First-principles data

rhombohedral BaPdCuGa in No. 160 (+3% biaxial strain in the (0001) plane) was studied in PET-OMAD-S (machine-learned potential), where its energy relative to the unstrained cell equals 16.58 meV/atom and its mean in-plane stress, positive in tension equals 3.842 GPa.
Within MS0, rhombohedral BeCd₂ZnTe₄ in No. 160 (+1% biaxial strain in the (0001) plane) is found to have an energy relative to the unstrained cell of 1.576 meV/atom and a mean in-plane stress, positive in tension of 0.865 GPa.
Within DFT-PBEsol, wurtzite-derived Mg₂PN₃ (+2% biaxial strain in the (100) plane, other dimensions held) is found to have an energy relative to the unstrained cell of 8.952 meV/atom and a mean in-plane stress, positive in tension of 6.618 GPa.
orthorhombic Cu₆SnWSe₄S₄ in No. 44 (+2.4% biaxial strain in the (010) plane, other dimensions held) was studied in r²SCAN+SOC, where its energy relative to the unstrained cell equals 9.635 meV/atom and its mean in-plane stress, positive in tension equals 2.894 GPa.
TeSe2 in R-3m (+1% biaxial strain in the (0001) plane) was studied in vdW-DF-C09, where its energy relative to the unstrained cell equals 1.382 meV/atom and its mean in-plane stress, positive in tension equals 0.845 GPa.
PbSiGe6 in I-4 (+1% biaxial strain in the (001) plane) was studied in PET-OMAD-S (machine-learned potential), where its energy relative to the unstrained cell equals 1.274 meV/atom and its mean in-plane stress, positive in tension equals 0.841 GPa.
Within DFT (r2SCAN), beta-HgS in F-43m (+3.6% shear strain between [110] and [001]) is found to have an energy relative to the unstrained cell of 2.357 meV/atom and a shear stress of 0.816 GPa.
rhombohedral Na₃WO₃F₃ in No. 146 (+2.4% uniaxial strain along [0001], other dimensions held) was studied in AM05, where its energy relative to the unstrained cell equals 1.442 meV/atom and its uniaxial stress, positive in tension equals 1.376 GPa.